At the r²SCAN level, Ba3GaPt8 in R3m shows an imaginary dielectric function ε2 (interband only) at 0.5 eV of 42, an imaginary dielectric function ε2 (interband only) at 0.75 eV of 24, an imaginary dielectric function ε2 (interband only) at 1 eV of 18, an imaginary dielectric function ε2 (interband only) at 1.25 eV of 19, an imaginary dielectric function ε2 (interband only) at 1.5 eV of 23 and an imaginary dielectric function ε2 (interband only) at 2 eV of 22.
At the r²SCAN level, Rh7Ti in Fm-3m shows a rigidity modulus of 153 GPa, an elastic modulus (E) of 385 GPa, a ν of 0.26, a mass density of 11.5 g/cm³, a bulk modulus B of 268 GPa and an AU of 0.40.